Simulation summary

Task: estimate the HISS result for a (001) film of Hf2Pd2Au (about 10 Å thick (on the ordered crystal's own axes)).
Answer: calculated electronic band gap 0.00 eV

Task: estimate the DFT-PBEsol result for a neutral Ca interstitial in ordered Sr0.25Ca0.75Au (P4/mmm, #123) (32-atom supercell).
Answer: density of electronic states g(E) within roughly 0.4 eV on either side of the Fermi level 0.609 states/eV per atom

Task: estimate the MGGAC result for a neutral vacancy on the Cu sublattice (site 3 of 3) in Al5Cu7Ti (C2, #5) (26-atom supercell).
Answer: density of electronic states g(E) within roughly 0.4 eV on either side of the Fermi level 0.364 states/eV per atom

Q: What does SevenNet-0 (machine-learned potential) give for a Ni atom occupying a Co lattice site in CoRuCaSi2 (I-4m2, #119) (site fraction 1/5)?
A: The ΔE_sub is -0.26 eV.

Q: What does DFT-r2SCAN give for V6Mo (R-3)?
A: The mean atomic volume is 13.6 Å^3/atom.

Task: estimate the DFT-r2SCAN result for the (010) surface of Ag2In (Pnma) (8.4 Å film) (remark: doubtful).
Answer: density of electronic states g(E) within roughly 0.2 eV on either side of the Fermi level 0.294 states/eV per atom

Task: estimate the DFT-r2SCAN result for the (100) surface of TiPt4 (Imma) (7.9 Å film).
Answer: work function 4.98 eV

Task: estimate the r2SCAN+SOC result for the (010) surface of TaNbMoP3 (Cm) (4.9 Å film) (remark: doubtful: it includes the strain energy of another functional's geometry).
Answer: surface energy 2.28 J/m²

Task: estimate the AM05 result for a Hf atom occupying a Mo lattice site (site 4 of 5) in Mo11Ti (C2/m, #12) (site fraction 1/33) (remark: doubtful: it includes the strain energy of another functional's geometry).
Answer: ΔE_sub 0.09 eV

Q: What does DFT-r2SCAN give for the (101) surface of Pd4As (P-421c) (7.6 Å film)?
A: The work function is 4.52 eV.

Q: What does mBEEF give for neutral Se on the Tl site (8-fold site) in Tl2SiSe3 (P-1, #2) (36-atom supercell, referenced to the pure elements) (remark: doubtful: it includes the strain energy of another functional's geometry)?
A: The defect formation energy is 2.01 eV.

Task: estimate the mBEEF result for a film with its surfaces parallel to the (001) planes of ZnRhMg (thickness ≈ 14 Å, indices referred to the ordered cell).
Answer: work function 3.93 eV

Q: What does PET-OMat-S (machine-learned potential) give for a neutral vacancy on the N sublattice (site 1 of 3) in VZr4C2N3 (Imm2, #44) (30-atom supercell, referenced to the pure elements)?
A: The defect formation energy is 2.57 eV.

Task: estimate the DFT-PBEsol result for ordered Mg0.125Cd0.625Hg0.25Se (Cm, #8).
Answer: mean atomic volume 28.1 Å^3/atom

Q: What does DFT-PBEsol give for the (001) facet of Ag2W3 (C2/m, #12) (film 7.9 angstroms in thickness) (remark: doubtful: the cells may differ in a second way, such as a distortion that only some of them made, so their differences needn't come from the stated change)?
A: The surface energy is 2.60 J/m².

Task: estimate the DFT-r2SCAN result for the (010) facet of IrWO4 (Cmmm, #65) (film 6.7 angstroms in thickness).
Answer: work function 5.36 eV

Q: What does EV93 give for a film with its surfaces parallel to the (110) planes of PtRh8 (around 11 Å thick, {100} surface in the parent cubic setting, substitutional Au on the outermost Rh sites)?
A: The density of electronic states g(E) within roughly 0.2 eV on either side of the Fermi level is 1.191 states/eV per atom.

Q: What does BLYP give for Cu2O3 (Cmmm)?
A: The density of electronic states g(E) within roughly 0.4 eV on either side of the Fermi level is 0.690 states/eV per atom and the largest on-site spin moment is 0.000 Bohr magnetons.

Task: estimate the DFT-HSE06 result for a neutral vacancy on the Sr sublattice (site 1 of 4) in RhIrSr6 (Amm2, #38) (24-atom supercell).
Answer: density of electronic states g(E) within roughly 0.4 eV on either side of the Fermi level 0.511 states/eV per atom

Task: estimate the r2SCAN+rVV10 result for Fe substituting for Ni (next to 6 Co, 4 Cr and 2 Ni) in Cr2Co3Ni3 (Pmmm) (1 in 12).
Answer: density of electronic states g(E) within roughly 0.4 eV on either side of the Fermi level 1.178 states/eV per atom, spin polarization near EF 23.98 %, total magnetic moment per cell 35.65 Bohr magnetons and largest on-site spin moment 2.805 Bohr magnetons

Task: estimate the DFT-PBEsol result for a Bi atom occupying a vanadium lattice site in VRb2As2 (Ibam, #72) (site fraction 1/6) (remark: doubtful: it relaxed to a cell whose proportions differ from the given one's by over 8%).
Answer: ΔE_sub 0.69 eV

Q: What does DFT-HSE06 give for a neutral vacancy on the Pd sublattice in AgPd3Ca2 (P6_3/mmc, #194) (36-atom supercell)?
A: The density of electronic states g(E) within roughly 0.4 eV on either side of the Fermi level is 0.298 states/eV per atom.

Q: What does DFT-PBEsol give for a Hf atom occupying a Pu lattice site in NaCl-type PuSe (site fraction 1/16) (remark: doubtful)?
A: The ΔE_sub is 1.50 eV.

Q: What does PET-MAD-S 1.6 (machine-learned potential) give for CuCs3FrBr3 (Amm2, #38)?
A: The formation enthalpy is -1.42 eV atom⁻¹.